Calculated properties

r2SCAN on r2SCAN+rVV10 geometries predicts that a surface W atom (bonded to 10 W, and to Br of the adsorbate; level with the adsorbate-free surface's top heavy atom; one of 6 alike) beside reacted Br2 (split into 2 × Br (on W)) on clean W(110) (adsorbed at an areal density of 0.88/nm²) (remark: other products may be lower) has an atoms-in-molecules (AIM) charge on W in the ground state of 0.13 e and a net Bader charge of the core-ionized tungsten atom, core-hole charge included of -0.44 e.